We ran r²SCAN ΔSCF on r²SCAN+rVV10 geometries on a surface Hf atom (bonded to 6 O, and to Cl of the adsorbate; 1.1 Å below the adsorbate-free surface's top heavy atom) beside the adsorbed product of the step O-H* + O-HfCl3* → (O)2HfCl2* + HCl (earlier: HfCl4 binds at O-H and loses Cl as HCl) on hydroxylated m-HfO₂(001) slab with 7.6 bridge-bonded OH per nm² of surface (coverage 0.95 × 10¹⁴ cm⁻²) (remark: its lab check passed, but had no case like this; the product may have lower forms; less sure for a transition metal in a compound) and found that its EB(Hf 4f7/2) − EB(substrate Hf 4f7/2) is 0.46 eV, its initial-state contribution to the substrate-referenced hafnium 4f7/2 binding-energy shift is 0.32 eV and its Hf 4f7/2 XPS shift due to final-state effects, measured from the substrate's own peak is 0.14 eV.